Calculated properties

Ag2Mg6Rh (space group P-3m1) by PET-MAD-S 1.6 (machine-learned potential) → incompressibility 60 GPa